Compound	System	Functional	Remark	Result
the gas-phase protolysis Rh(cod)Cp + PH3 → Rh(PH2)(cod) + CpH	cod: 1,5-cyclooctadiene	transition-state theory with Eckart tunneling on PBE0-D3(BJ)//ωB97X-D3(BJ)	the same calculation in ωB97M-V missed its lab check on rates	log10 of the rate constant in cm³ molecule⁻¹ s⁻¹ (100 °C, high-pressure limit) -27.7; log10 of the rate constant in cm³ molecule⁻¹ s⁻¹ (200 °C, high-pressure limit) -24.6; log10 of the rate constant in cm³ molecule⁻¹ s⁻¹ (300 °C, high-pressure limit) -22.7; log10 of the rate constant in cm³ molecule⁻¹ s⁻¹ (400 °C, high-pressure limit) -21.3
reaction of SiI3OCH3 with HI to form SiI4 and CH3OH in the gas phase	-	transition-state theory with Eckart tunneling on r2SCAN-D4//ωB97X-D3(BJ)	the same calculation in ωB97M-V missed its lab check on rates	log10 of the rate constant in cm³ molecule⁻¹ s⁻¹ (100 °C, high-pressure limit) -28.6; log10 of the rate constant in cm³ molecule⁻¹ s⁻¹ (200 °C, high-pressure limit) -25.5; log10 of the rate constant in cm³ molecule⁻¹ s⁻¹ (300 °C, high-pressure limit) -23.6; log10 of the rate constant in cm³ molecule⁻¹ s⁻¹ (400 °C, high-pressure limit) -22.2
the gas-phase protolysis SiH2FI + HF → SiH2F2 + HI	-	transition-state theory with Eckart tunneling on PBE0-D3(BJ)//ωB97X-D3(BJ)	the same calculation in ωB97M-V missed its lab check on rates	log10 of the rate constant in cm³ molecule⁻¹ s⁻¹ (100 °C, high-pressure limit) -24.5; log10 of the rate constant in cm³ molecule⁻¹ s⁻¹ (200 °C, high-pressure limit) -22.1; log10 of the rate constant in cm³ molecule⁻¹ s⁻¹ (300 °C, high-pressure limit) -20.4; log10 of the rate constant in cm³ molecule⁻¹ s⁻¹ (400 °C, high-pressure limit) -19.3
gas-phase ligand exchange Rh(EtCp)(cod) + AlCl3 → Rh(cod)Cl + Al(EtCp)Cl2	cod: 1,5-cyclooctadiene	transition-state theory with Eckart tunneling on r2SCAN-D4//ωB97X-D3(BJ)	not checked against measurements; in ωB97M-V at 300 °C it's limited by the products' separation, so only an upper bound; overstated, as the saddle lies below the reactants	log10 of the rate constant in cm³ molecule⁻¹ s⁻¹ (100 °C, high-pressure limit) -25.2; log10 of the rate constant in cm³ molecule⁻¹ s⁻¹ (200 °C, high-pressure limit) -21.5; log10 of the rate constant in cm³ molecule⁻¹ s⁻¹ (300 °C, high-pressure limit) -19.1; log10 of the rate constant in cm³ molecule⁻¹ s⁻¹ (400 °C, high-pressure limit) -17.4
gas-phase ligand exchange between InCl3 and BBr3 to form InBrCl2 and BBr2Cl	-	transition-state theory with Eckart tunneling on r2SCAN-D4//ωB97X-D3(BJ)	not checked against measurements; overstated, as the saddle lies below the reactants	log10 of the rate constant in cm³ molecule⁻¹ s⁻¹ (100 °C, high-pressure limit) -12.1; log10 of the rate constant in cm³ molecule⁻¹ s⁻¹ (200 °C, high-pressure limit) -12.7; log10 of the rate constant in cm³ molecule⁻¹ s⁻¹ (300 °C, high-pressure limit) -13.0; log10 of the rate constant in cm³ molecule⁻¹ s⁻¹ (400 °C, high-pressure limit) -13.3
gas-phase abstraction pathway from SnCl4 + SiCl3 to SnCl3 + SiCl4	-	transition-state theory with Eckart tunneling on CCSD(T)//ωB97X-D3(BJ)	this method's rates of abstraction were about tenfold off measurements; its basis overbinds saddles with such heavy atoms, so the barrier is probably too low	log10 of the rate constant in cm³ molecule⁻¹ s⁻¹ (100 °C, high-pressure limit) -16.1; log10 of the rate constant in cm³ molecule⁻¹ s⁻¹ (200 °C, high-pressure limit) -15.6; log10 of the rate constant in cm³ molecule⁻¹ s⁻¹ (300 °C, high-pressure limit) -15.3; log10 of the rate constant in cm³ molecule⁻¹ s⁻¹ (400 °C, high-pressure limit) -15.1
gas-phase reaction Ru(EtCp)(dmpd) + Si(NH2)4 → Ru(dmpd)(NH2) + Si(NH2)3(cyclo[C(CH2CH3)CHCHCHCH])	second reactant: a molecular model of an amino group; surface modeled: silicon nitride; dmpd: 2,4-dimethylpentadienyl	transition-state theory with Eckart tunneling on PW6B95-D3(BJ)//ωB97X-D3(BJ)	not checked against measurements; another of the model's groups binds in the highest saddle, which may lie too low; a lower saddle may exist	log10 of the rate constant in cm³ molecule⁻¹ s⁻¹ (100 °C, high-pressure limit) -50.0; log10 of the rate constant in cm³ molecule⁻¹ s⁻¹ (200 °C, high-pressure limit) -42.4; log10 of the rate constant in cm³ molecule⁻¹ s⁻¹ (300 °C, high-pressure limit) -37.9; log10 of the rate constant in cm³ molecule⁻¹ s⁻¹ (400 °C, high-pressure limit) -34.7
the gas-phase protolysis Ti(CH3)2Cp2 + CH3OH → Ti(CH3O)(CH3)Cp2 + CH4	-	transition-state theory with Eckart tunneling on PBE0-D3(BJ)//ωB97X-D3(BJ)	the same calculation in ωB97M-V missed its lab check on rates	log10 of the rate constant in cm³ molecule⁻¹ s⁻¹ (100 °C, high-pressure limit) -24.5; log10 of the rate constant in cm³ molecule⁻¹ s⁻¹ (200 °C, high-pressure limit) -22.6; log10 of the rate constant in cm³ molecule⁻¹ s⁻¹ (300 °C, high-pressure limit) -21.3; log10 of the rate constant in cm³ molecule⁻¹ s⁻¹ (400 °C, high-pressure limit) -20.4
reaction of GeH2(OH)2 with H2O to form GeH(OH)3 and H2 in the gas phase	-	transition-state theory with Eckart tunneling on CCSD(T)//ωB97X-D3(BJ)	the same calculation in ωB97M-V missed its lab check on rates; its basis overbinds saddles with such heavy atoms, so the barrier is probably too low	log10 of the rate constant in cm³ molecule⁻¹ s⁻¹ (100 °C, high-pressure limit) -35.6; log10 of the rate constant in cm³ molecule⁻¹ s⁻¹ (200 °C, high-pressure limit) -31.1; log10 of the rate constant in cm³ molecule⁻¹ s⁻¹ (300 °C, high-pressure limit) -28.0; log10 of the rate constant in cm³ molecule⁻¹ s⁻¹ (400 °C, high-pressure limit) -25.8
gas-phase ligand exchange between SiH3OCH3 and BH3 to form SiH4 and BH2OCH3	-	transition-state theory with Eckart tunneling on ωB97M-V//ωB97X-D3(BJ)	not checked against measurements; overstated, as the saddle lies below the reactants	log10 of the rate constant in cm³ molecule⁻¹ s⁻¹ (100 °C, high-pressure limit) -13.5; log10 of the rate constant in cm³ molecule⁻¹ s⁻¹ (200 °C, high-pressure limit) -13.5; log10 of the rate constant in cm³ molecule⁻¹ s⁻¹ (300 °C, high-pressure limit) -13.6; log10 of the rate constant in cm³ molecule⁻¹ s⁻¹ (400 °C, high-pressure limit) -13.5
the gas-phase abstraction Nb(CH3O)5 + NH2 → Nb(CH3O)4(HCHO) + NH3	-	transition-state theory with Eckart tunneling on PBE0-D3(BJ)//ωB97X-D3(BJ)	not checked against measurements; overstated, as the saddle lies below the reactants	log10 of the rate constant in cm³ molecule⁻¹ s⁻¹ (100 °C, high-pressure limit) -10.7; log10 of the rate constant in cm³ molecule⁻¹ s⁻¹ (200 °C, high-pressure limit) -11.4; log10 of the rate constant in cm³ molecule⁻¹ s⁻¹ (300 °C, high-pressure limit) -11.8; log10 of the rate constant in cm³ molecule⁻¹ s⁻¹ (400 °C, high-pressure limit) -12.0
gas-phase ligand exchange between AlH(CH3)Cl and SiH4 to form AlH2Cl and SiH3CH3	-	transition-state theory with Eckart tunneling on r2SCAN-D4//ωB97X-D3(BJ)	not checked against measurements	log10 of the rate constant in cm³ molecule⁻¹ s⁻¹ (100 °C, high-pressure limit) -26.7; log10 of the rate constant in cm³ molecule⁻¹ s⁻¹ (200 °C, high-pressure limit) -24.0; log10 of the rate constant in cm³ molecule⁻¹ s⁻¹ (300 °C, high-pressure limit) -22.2; log10 of the rate constant in cm³ molecule⁻¹ s⁻¹ (400 °C, high-pressure limit) -20.9
vapor-phase GeH4 addition to OsO4 producing OsO2(GeH3O)(OH)	-	transition-state theory with Eckart tunneling on ωB97M-V//ωB97X-D3(BJ)	not checked against measurements; may be far slower at low pressure	log10 of the rate constant in cm³ molecule⁻¹ s⁻¹ (100 °C, high-pressure limit) -22.2; log10 of the rate constant in cm³ molecule⁻¹ s⁻¹ (200 °C, high-pressure limit) -20.1; log10 of the rate constant in cm³ molecule⁻¹ s⁻¹ (300 °C, high-pressure limit) -18.7; log10 of the rate constant in cm³ molecule⁻¹ s⁻¹ (400 °C, high-pressure limit) -17.7
gas-phase formation of SiH3SiCl3 and SiCl3N(CH3)2 from SiH3N(CH3)2 and Si2Cl6 by silylation	-	transition-state theory with Eckart tunneling on r2SCAN-D4//ωB97X-D3(BJ)	not checked against measurements	log10 of the rate constant in cm³ molecule⁻¹ s⁻¹ (100 °C, high-pressure limit) -34.0; log10 of the rate constant in cm³ molecule⁻¹ s⁻¹ (200 °C, high-pressure limit) -30.3; log10 of the rate constant in cm³ molecule⁻¹ s⁻¹ (300 °C, high-pressure limit) -27.9; log10 of the rate constant in cm³ molecule⁻¹ s⁻¹ (400 °C, high-pressure limit) -26.1
gas-phase ligand exchange between WBr5 and SiCl4 to form WBr4Cl and SiBrCl3	-	transition-state theory with Eckart tunneling on PBE0-D3(BJ)//ωB97X-D3(BJ)	not checked against measurements; strong spin-orbit coupling is left out	log10 of the rate constant in cm³ molecule⁻¹ s⁻¹ (100 °C, high-pressure limit) -27.1; log10 of the rate constant in cm³ molecule⁻¹ s⁻¹ (200 °C, high-pressure limit) -24.7; log10 of the rate constant in cm³ molecule⁻¹ s⁻¹ (300 °C, high-pressure limit) -23.1; log10 of the rate constant in cm³ molecule⁻¹ s⁻¹ (400 °C, high-pressure limit) -22.0
the gas-phase addition RuOF4 + N2H4 → Ru(NH2NH)(OH)F4	-	transition-state theory with Eckart tunneling on PW6B95-D3(BJ)//ωB97X-D3(BJ)	not checked against measurements; needs a change of spin, so may be far slower; another path, which needs no crossing of spins, may set the rate; overstated, as the saddle lies below the reactants; may be far slower at low pressure	log10 of the rate constant in cm³ molecule⁻¹ s⁻¹ (100 °C, triplet path, high-pressure limit) -11.5; log10 of the rate constant in cm³ molecule⁻¹ s⁻¹ (200 °C, triplet path, high-pressure limit) -11.7; log10 of the rate constant in cm³ molecule⁻¹ s⁻¹ (300 °C, triplet path, high-pressure limit) -11.7; log10 of the rate constant in cm³ molecule⁻¹ s⁻¹ (400 °C, triplet path, high-pressure limit) -11.8